r²SCAN+rVV10 run on Ta3SCl7 (Cm) finished: interlayer spacing in the crystal = 6.05 Å, shortest distance between atoms in adjacent layers = 3.40 Å
r²SCAN+rVV10 run on SiP2 (Pnma) finished: interlayer spacing in the crystal = 7.07 Å, shortest distance between atoms in adjacent layers = 3.70 Å
r²SCAN+rVV10 run on YAlSe3 (Cmc21) finished: interlayer spacing in the crystal = 10.39 Å, shortest distance between atoms in adjacent layers = 3.96 Å
r²SCAN+rVV10 run on GaSnSe3 (Cmc21) finished: interlayer spacing in the crystal = 10.29 Å, shortest distance between atoms in adjacent layers = 3.81 Å